According to r2SCAN meta-GGA, SnSrS3 (Pnma) has a calculated density of 4.37 g/cm3, an energy above the lowest-energy combination of other phases of 4 meV/atom and a cohesive energy of the solid of 4.06 eV atom⁻¹. According to r2SCAN meta-GGA, a (30-31)-oriented surface of CaCu5-type Pt5Sr has a vacuum work function of 4.37 eV.